DFT results

crystal  space group  system  functional  remark  result
monoclinic ordered LaSi0.5Ge0.5  No. 11  -  HSE  -  density of states within about 0.4 eV of the Fermi level 0.616 states/eV per atom; energy of mixing from LaGe and LaSi in the Cmcm structure 7.205 meV/atom
SiAsS  -  neutral vacancy on the silicon sublattice in a sheet, supercell size: 36 atoms  GGA-PBEsol  -  electron affinity 4.78 eV
Hf2Ge  I4/mcm  Ru substituting for Hf, 1 in 16  PET-OMat-S (machine-learned potential)  -  substitution energy 1.34 eV
tetragonal ordered Sr0.5Ca0.5Ag  No. 123  potassium replacing strontium, 1 in every 8 substituted  SevenNet-l3i5 (machine-learned potential)  -  substitution energy 0.85 eV
rhombohedral Ta7Ir6  No. 166  tungsten replacing tantalum (15-fold site), 1 in every 28 substituted  r²SCAN  -  density of states within about 0.4 eV of the Fermi level 0.766 states/eV per atom
trigonal HfPd2P2  No. 164  neutral hafnium on the phosphorus site, supercell size: 30 atoms  DFT-LDA  -  density of states within about 0.4 eV of the Fermi level 0.478 states/eV per atom
monoclinic Ag2In5Sn (010) surface  No. 8  t_film = 4.8 Å  GGA-PBEsol  doubtful  density of states within about 0.2 eV of the Fermi level 0.400 states/eV per atom
wurtzite-derived Mg2SbN3 (110) surface  -  t_film = 15.4 Å  PET-OMat-S (machine-learned potential)  -  surface energy 1.50 J/m2
monoclinic Sc6InAl5  No. 12  gallium replacing aluminum (site 3 of 3), 1 in every 10 substituted  r²SCAN  -  lattice constant a 8.334 Å; lattice constant b 14.43 Å; lattice constant c 4.812 Å; mean distance from the doped site to its 8 nearest neighbours 2.895 Å; change in volume per atom -0.172 %
L12-ordered AgCu3 (111) surface  -  t_film = 4.3 Å  MACE-MPA-0 (machine-learned potential)  -  surface energy 0.96 J/m2
Ca2SnO4  Pbam  In substituting for Ca, 1 in 8  AM05  doubtful: it includes the strain energy of another functional's geometry  substitution energy 4.62 eV
Zr2SeTe3  -  Sb substituting for Zr (next to 6 Te) in a sheet, 1 in 12  GGA-PBEsol  -  work function 5.02 eV